DFT results

clean α-Al2O3(0001) slab, C atom (in CH3; bonded to 3 H, and to Al of the surface) of reacted SiHMe3 (split into C2H7Si (on Al and O) and CH3 (on Al)), coverage 0.73 per nm² by HSE06 ΔSCF on r²SCAN+rVV10 geometries (remark: not checked against measurements; other products may be lower) => core-level C 1s binding-energy shift (relative to C bonded to 3 H and Si in gaseous SiHMe3) -1.80 eV
hydroxylated anatase TiO2(001), with 4.7 terminal OH per nm², C atom (in C6H6N; bonded to H and 2 C; one of 5 alike) of the adsorbed product of the step OH* + aniline → NHPh* + H2O, coverage 0.78 per nm² by PBEsol ΔSCF on r²SCAN+rVV10 geometries (remark: not checked against measurements; the real surface's full reconstruction is left out; the product may have lower forms) => core-level C 1s binding-energy shift (relative to C bonded to H and 2 C in gaseous aniline, 1.39 and 1.40 Å from its heavy neighbours) -0.64 eV